{"formula": "CoSb2Te4", "case": "sheet, -0.75% biaxial strain in its plane", "xc": "PBE", "mean nearest-neighbour (NN) spacing [Å]": 2.840, "geometric thickness (center to center of the outermost atoms) [Å]": 10.54, "smallest first-neighbour distance of antimony [Å]": 2.960, "first-shell Sb bond distance (max.) [Å]": 3.230}
{"formula": "orthorhombic CdFeTi2O6", "sg": "Pmc21", "xc": "PBE+U", "lattice parameter along the a axis [Å]": 7.617, "cell length b [Å]": 5.275, "c [Å]": 5.448}